compound & symmetry & theory & remark & E_f [eV atom⁻¹] \\
\hline
AuAlNI & R3m, rhombohedral & PET-OMat-S (machine-learned potential) & doubtful: it includes the strain energy of another functional's geometry & -0.23 \\
TaWCN & Pmm2, orthorhombic & r²SCAN & doubtful: it includes the strain energy of another functional's geometry & -0.67 \\